Simulation summary

| Crystal | Space group | System | Method | Remark | Result |
|---|---|---|---|---|---|
| Co1 O6 Sr2 Tc1 (100) surface | I4/m, tetragonal | 8.2 Å film | HISS | not the ground state | calculated band gap 2.07 eV |
| N1 Ti1 W1 (110) surface | I41md, tetragonal | 7.4 Å film | v2-sregTM | - | work function φ 3.70 eV |
| ordered AlP0.5As0.25Sb0.25 | I-4, tetragonal | neutral vacancy on the P sublattice (V_P) (site 1 of 2), 40-atom cell | PBEsol | doubtful: the moment doesn't fit the electron count, so bands are partly filled on this k-mesh | net spin magnetic moment per cell 0.556 μB; largest single-site spin moment (m_max) 0.019 μB |
| C1 N2 Zr8 (001) surface | C2/m, monoclinic | 14.6 Å film | vdW-DF2 | - | work function φ 3.30 eV |
| Ca1 La1 Se2 | P4/mmm, tetragonal | neutral Ca-on-La antisite defect (Ca_La), 32-atom cell, from the pure elements | PET-OMat-S (machine-learned potential) | - | formation energy -0.07 eV |
| Al12 Cr1 | - | (001)-oriented film, about 8 Å thick | PBEsol | - | spin polarisation near the Fermi level -18.37 %; largest single-site spin moment (m_max) 0.828 μB |
| Cl3 Mo1 N1 | P-1, triclinic | neutral vacancy on the Cl sublattice (V_Cl) (site 4 of 6), 40-atom cell | r²SCAN | - | net spin magnetic moment per cell 1 μB |
| Ge1 Rh1 Sc1 | Pnma, orthorhombic | - | PET-OMat-S (machine-learned potential) | - | atomic volume 16.9 Å³ per atom |
| MgLa2CoC | P4/mmm | B substituting for C, 1 in 6 | r²SCAN | - | N(E) within ~0.4 eV of E_F 0.634 states/eV per atom |
| Au4 Ba3 Mg4 | Immm, orthorhombic | neutral vacancy on the Ba sublattice (V_Ba) (14-fold site), 33-atom cell | r2SCAN+SOC | - | N(E) within ~0.4 eV of E_F 0.488 states/eV per atom |
| Ho1 K1 S2 | R-3m, rhombohedral | - | HSEsol | not the ground state | calculated band gap 3.01 eV |
| C2 Nb2 Ta1 V1 (11-20) surface | P3m1, trigonal | 7.7 Å film | r2SCAN+SOC | doubtful: it includes the strain energy of another functional's geometry | surface energy γ 3.29 J/m² |
| perovskite RbMnF3 | Pm-3m, cubic | - | HSE06 | not the ground state | net magnetic moment μ 1.00 Bohr magnetons per atom |
| Ca3 Ga4 Mg2 (110) surface | C2/m, monoclinic | 12.4 Å film | HSE06 | - | calculated band gap 0.00 eV |
| Ba2NiCu | R3m | neutral Cu-on-Ni antisite, 28-atom cell | r²SCAN | - | average outward displacement of the defect's nearest neighbors 0.038 angstrom; maximum host-atom displacement 0.054 angstrom |
| TaNbV2N4 | P-6m2 | O substituting for N (next to 3 Ta and 3 V), 1 in 16 | r²SCAN | - | energy of substitution -1.24 eV |
| UN2 | Fm-3m | (111) surface, 18.1 Å film | HSE06 | - | average nearest-neighbor distance 2.255 angstrom; film thickness (nucleus to nucleus) 16.52 angstrom; shortest interatomic distance 2.250 angstrom |
| Bi2 Mg1 Sr2 (100) surface | Cmc21, orthorhombic | 9.7 Å film | PBEsol | - | ionization energy 3.70 eV |
| Al3 In2 P3 S3 | Pmm2, orthorhombic | - | vdW-DF | - | formation energy per atom -0.77 eV/atom |
| Br5 Ce2 | P21/m, monoclinic | - | PET-OMat-S (machine-learned potential) | doubtful: it relaxed to a cell whose proportions differ from the given one's by over 8% | formation energy per atom -1.96 eV/atom |
| Cu2 Mg1 (10-10) surface | P63/mmc, hexagonal | 8.5 Å film | PET-OMat-S (machine-learned potential) | - | surface energy γ 1.20 J/m² |
| Fe13 Si2 | C2/m, monoclinic | - | WC | doubtful: it includes the strain energy of another functional's geometry | formation energy per atom -0.18 eV/atom |
| C4 Ti2 V1 W1 | - | (11-20)-oriented film, about 8 Å thick, with Ta for the outermost Ti | PBEsol | - | work function φ 4.36 eV |
| ordered In0.4Ga0.6P | C2, monoclinic | neutral P interstitial (P_i), 30-atom cell | LDA | doubtful: the moment doesn't fit the electron count, so bands are partly filled on this k-mesh | net spin magnetic moment per cell 0.852 μB; largest single-site spin moment (m_max) 0.324 μB |
| Hf5 N4 | I4/m, tetragonal | - | HSE06 | - | calculated band gap 0.00 eV |
| Au1 Pt2 Sr6 (11-20) surface | P-31m, trigonal | 14.8 Å film | HISS | doubtful: it includes the strain energy of another functional's geometry | surface energy γ 0.57 J/m² |
| Co1 Pt1 Se4 | - | free-standing 2D crystal | BEEF-vdW | - | work function φ 5.74 eV |
| Hg1 Mg1 Te3 Zn1 | Cm, monoclinic | - | PBEsol+D3 | - | electron effective mass m* 0.07 m_e |
| B1 Ge5 N8 | P1, triclinic | far pair | OFR2 | doubtful: the moment doesn't fit the electron count, so bands are partly filled on this k-mesh | calculated largest E_g near the Fermi energy 2.509 eV; calculated gap between the highest occupied and lowest unoccupied levels 0.000 eV |
| Al1 Co1 Cu1 Ni1 | F-43m, cubic | Ge on the Al site (Ge_Al), 1 in 8 | PBEsol | - | energy of substitution 0.12 eV |
| ZrTiGe4O12 | C2 | neutral O vacancy (site 2 of 6), 36-atom cell, from the pure elements | HSE06 | - | formation energy 4.45 eV |
| As1 Br1 Cl1 P1 Sr4 | P2/m, monoclinic | - | LDA | doubtful: it includes the strain energy of another functional's geometry | formation energy per atom -1.75 eV/atom |